Computed values

Within r2SCAN, CaO₄W [I4₁/a, no. 88] is found to have an electron effective mass m* of 3.73 mₑ.

As₂K₄Zn [R3̄m, no. 166] (temperature: 300) was studied in Boltzmann equation in r²SCAN+rVV10, where its mean phonon thermal conductivity κ_ph at room temperature calculated using r2SCAN with van der Waals corrections equals 1.34 W m⁻¹ K⁻¹.